Calculated properties

We ran r2SCAN ΔSCF on HSE06 geometries on a Si atom (bonded to 4 O at 1.56 to 1.73 Å; 4.8 Å into the amorphous Al2SiO5 from the interface at the N face (000-1) of GaN) in a stack of Al2SiO5 on GaN(0001) (remark: atoms' shifts narrowly missed their lab check; one small model of the interface; the frozen core made Si's shifts 12% too large in test molecules) and found that its EB − ⟨EB⟩ for Si 2p (average taken inside the amorphous Al₂SiO₅) is -0.12 eV.

We ran HSE06 ΔSCF on r2SCAN geometries on the In–Zn complex (In_{Si}–Zn_{Si}) in diamond cubic silicon in Fd3̄m (charge -1, atom: Si with 1 Zn at 2.32 Å and 3 Si at 2.33 to 2.36 Å, 2.3 Å from the defect) (remark: such values missed their lab check; one k-point can split like atoms by about 0.3 eV; the frozen core may make Si's shifts 10 to 20% too large) and found that its Si 2p core-electron binding energy shift (ΔCEBE) relative to the pristine lattice is -0.87 eV.

When a Si vacancy (V_{Si}) in hafnon (hafnium silicate) (charge -4, atom: Si with 6 O at 1.80 Å, part of the defect) is calculated with r2SCAN ΔSCF (remark: such values missed their lab check; the frozen core may make Si's shifts 10 to 20% too large), the Si 2p core-electron binding energy shift (ΔCEBE) relative to the pristine lattice is -1.12 eV, the Si 2p initial-state CLS vs. defect-free bulk is -0.76 eV and the ΔEB(Si 2p) due to final-state effects (vs. the pristine host) is -0.36 eV.

When a Si atom (bonded to 2 O at 1.61 to 1.62 Å, 1 N at 1.83 Å and 1 Si at 2.33 Å; 2.3 Å from the defect's centre; 0.9 Å into the amorphous Si4O5N2 from the interface) at interstitial H (charge +1; 1.7 Å into the amorphous Si4O5N2 from the interface) in a stack of Si₄O₅N₂/Si(001) interface is calculated with HSE06 ΔSCF (remark: atoms' shifts narrowly missed their lab check; one small model of the interface; the frozen core made Si's shifts 12% too large in test molecules), the Si 2p BE shift vs. the same atom without the defect is 1.21 eV.

When the S–S complex (S_{O}–S_{O}) in α-quartz silica in P3₂21 (charge +2, atom: Si with 3 O at 1.58 to 1.59 Å and 1 S at 2.32 Å, 2.3 Å from the defect) is calculated with HSE06 ΔSCF on r2SCAN geometries (remark: such values missed their lab check; the frozen core may make Si's shifts 10 to 20% too large), the Si 2p core-electron binding energy shift (ΔCEBE) relative to the pristine lattice is 2.09 eV.

When a Si atom (bonded to 1 H at 1.50 Å, 1 O at 1.74 Å and 3 Si at 2.39 to 2.50 Å; bonded to the added H; 0.8 Å into the Si from the interface) at interstitial H (charge -1; at the interface) in a stack of SiO₂ on (001) silicon (model 2) is calculated with r2SCAN ΔSCF on HSE06 geometries (remark: atoms' shifts narrowly missed their lab check; one small model of the interface; the frozen core made Si's shifts 12% too large in test molecules), the ΔEB(Si 2p) referenced to the mean EB inside the Si without the defect is 0.17 eV.

When a Si atom (bonded to 4 O at 1.59 to 1.66 Å; 3.0 Å into the amorphous SiO2 from the electrode's outer plane) in a stack of metal-insulator-metal stack (amorphous SiO₂, W(110) electrodes, O excess of 1.8 atoms/nm²) is calculated with PBEsol ΔSCF on r2SCAN geometries (remark: atoms' shifts narrowly missed their lab check; one small model of the interface; the stack has a lower, rebuilt form; the shift's zero is unsure by a few tenths of an eV; the frozen core made Si's shifts 12% too large in test molecules), the ΔBE(Si 2p) vs. the mean in amorphous SiO₂ at 3–5.5 Å from the metal is 0.13 eV, the Si 2p core-level shift in the initial-state approximation with respect to the mean line in the amorphous SiO₂ between 3 and 5.5 Å from the metal is 0.16 eV and the final-state part of the Si 2p CLS (vs. a-SiO₂ mean, 3–5.5 Å from the metal) is -0.03 eV.

When a Si atom (bonded to 1 O at 1.67 Å, 2 Si at 2.36 to 2.37 Å and 1 Ge at 2.40 Å; 1.0 Å into the Si0.75Ge0.25 from the interface) in a stack of SiO₂ film on a relaxed Si₀.₇₅Ge₀.₂₅(001) substrate is calculated with PBEsol ΔSCF on HSE06 geometries (remark: atoms' shifts narrowly missed their lab check; one small model of the interface; the alloy is an ordered stand-in; the frozen core made Si's shifts 12% too large in test molecules), the Si 2p BE shift (reference: mean peak position inside the Si₀.₇₅Ge₀.₂₅) is 0.83 eV, the initial-state ΔBE(Si 2p) vs. mean line in the Si₀.₇₅Ge₀.₂₅ interior is 0.48 eV and the final-state term of ΔEB(Si 2p) relative to the mean line in the Si₀.₇₅Ge₀.₂₅ interior is 0.35 eV.